First-principles data

Calculations on Ti₃NbMn₄ in Fmmm, no. 69 with PBEsol yield a ρ_calc of 7.285 g/cc, an avg. NN distance rNN of 2.556 Å, an a-axis length of 5.926 Å, a b-axis length of 8.371 Å, a c-axis length of 16.77 Å and an average distance from the Nb site to its 8 nearest neighbors of 2.566 Å. Calculations on MnFe₄PdPt₂ in Pmmm, no. 47 (constrained to the MnFe₄PdNi₂ lattice) with r²SCAN yield a magnetization M of 2.00 μ_B/atom. With optB88-vdW, we obtain for MnFeCo₃Pt₃ in P4mm, no. 99 an electronic density of states near the Fermi level (within about 0.2 eV) of 1.145 states/eV per atom, a spin polarisation in the vicinity of the Fermi level of -4.66 % and a largest atomic spin magnetic moment of 2.914 μ_B. With PET-OMat-S (machine-learned potential), we obtain for LiSnH in P2₁/m, no. 11 a Voigt–Reuss–Hill shear modulus of 12.82 GPa, a Hill Young's modulus EH of 31.71 GPa, a Poisson's ratio νH in the Hill approximation of 0.237, a longitudinal sound velocity vl (polycrystalline) of 3.006 km/s, a transverse wave speed cT in a polycrystalline solid of 1.765 km/s and a Debye temperature ΘD from the average sound velocity of 226.4 K. With MACE-MPA-0 (machine-learned potential), we obtain for Ag₂SnSe₂Te in Cmc2₁, no. 36 a formation energy from the elements of -0.23 eV per atom. Calculations on Co₃Pd₂Ni₃ in P3m1, no. 156 with TM yield a magnetization M of 1.00 μ_B/atom. Calculations on BaRu2SbP in I4mm with PET-OMAD-S (machine-learned potential) yield a bulk modulus K of 75 GPa. With DD-PBE0, we obtain for Li6PO5I in F-43m (+3% biaxial strain in the (001) plane) a calculated band gap of 7.94 eV. Calculations on GdCoPbSi₂ in Aem2, no. 39 (under 10 GPa) with PBEsol+U yield an electronic density of states near the Fermi level (within about 0.2 eV) of 0.369 states/eV per atom, a spin polarisation in the vicinity of the Fermi level of 2.43 % and a largest atomic spin magnetic moment of 6.900 μ_B. With r²SCAN, we obtain for Ti₅Pt in Cmmm, no. 65 a maximum first-shell Ti–neighbour separation r_max of 3.357 Å. Calculations on ZrTaV₄ in Cm, no. 8 with r²SCAN yield a formation energy from the elements of 0.00 eV per atom. Calculations on Ba2AuN in Cmcm with vdW-DF3-opt2 yield an atomic volume of 27.0 Å³/atom. With BEEF-vdW, we obtain for PdRuF₆ in P3̄, no. 147 (remark: doubtful: it includes the strain energy of another functional's geometry) a formation energy from the elements of -1.51 eV per atom. With r²SCAN, we obtain for GaB₄As₃PSb in P1, no. 1 (-1% (100) biaxial strain) a calculated lowest direct band-gap energy E_dir of 1.809 eV. With LDA, we obtain for Sc3Ag3VTe8 in R-3m an electronic density of states near the Fermi level (within about 0.4 eV) of 0.415 states/eV per atom, a spin polarisation in the vicinity of the Fermi level of 48.34 % and a largest atomic spin magnetic moment of 1.597 μ_B. With r²SCAN, we obtain for La₂AsPO₈ in I4̄, no. 82 (uniaxial strain ∥ [100]: +2%) an elastic strain energy of 1.620 meV atom⁻¹ and a σ_uniaxial (tensile > 0) of 2.057 GPa. With MACE-MPA-0 (machine-learned potential), we obtain for Fe4CoGe2 in R-3m an atomic volume of 12.1 Å³/atom. Calculations on Co5Al in P4/mmm with PBEsol yield a ρ_calc of 8.251 g/cc, an avg. NN distance rNN of 2.424 Å, an a-axis length of 2.574 Å, a c-axis length of 9.768 Å and an average distance from the Co site to its 12 nearest neighbors of 2.482 Å. With HSE06, we obtain for Si₂CN₄ in Aea2, no. 41 (-3% (010) biaxial strain) (remark: doubtful) a hole eff. mass (directional harmonic avg.) of 2.140 m₀. Calculations on TiWAlC in P-6m2 (-0.5% uniaxial strain along [1-100]) with PET-MAD-S 1.6 (machine-learned potential) yield an atomic volume of 13.3 Å³/atom. Calculations on In₄C₃ in R3̄m, no. 166 (uniaxial strain ∥ [112̄0]: +1.5%) with r²SCAN yield a c-axis length of 29.25 Å, a ρ_calc of 6.870 g/cc, an avg. NN distance rNN of 2.236 Å, a shortest C nearest-neighbour distance of 2.197 Å, a maximum first-shell C–neighbour separation r_max of 2.474 Å and a mean lateral strain ε_lat of -0.439 %. With PBEsol, we obtain for LaAuCuGa2 in P4/nmm an electronic density of states near the Fermi level (within about 0.2 eV) of 0.588 states/eV per atom. With PET-MAD-S 1.6 (machine-learned potential), we obtain for Sc₂Cu₂Al₂InSn in Cmmm, no. 65 an atomic volume of 17.8 Å³/atom. When CrAs (zincblende, F-43m) is measured, the saturation moment per atom is 1.5 μB (film, 300 K, epitaxial on GaAs(001), field in plane, SQUID magnetometry). With HSE06, we obtain for chromium arsenide in I4₁md, no. 109 a magnetization M of 1.51 μ_B/atom.